Computed values

According to r2SCAN+rVV10, adsorbed WF6 on a fluorinated wz-ZnO (10-10) surface carrying 11.9 F atoms per nm² (adsorbed as the whole molecule, 0.75 per square nanometre) (remark: the surface is metastable, as it has a lower form; at best metastable, as a reacted form is lower in r2SCAN+rVV10; a bond of the surface opens) has a shortest bond from adsorbate F to surface Zn of 1.98 Å, a shortest bond from adsorbate W to surface O of 1.86 Å and a largest change in W-F bond length on adsorption of 0.140 Å.